First-principles data

An In atom (bonded to 5 O and 1 H; to 6 O without the defect; 1.98 Å from the defect) at an O vacancy holding two H (charge 0; as two H on metals; the missing O was bonded to 2 In and 1 Ga; nearest metals Ga at 1.9 Å, In at 2.0 Å, In at 2.5 Å, Zn at 3.1 Å and Ga at 3.4 Å) in a-InGaZnO4 (cooling rate 3 K/ps) was studied in r2SCAN meta-GGA (remark: such values missed their lab check, which had only other elements; a learned potential made the glass), where its quadrupole coupling constant C_Q of ¹¹⁵In equals -149 MHz and its quadrupole asymmetry parameter η equals 0.43.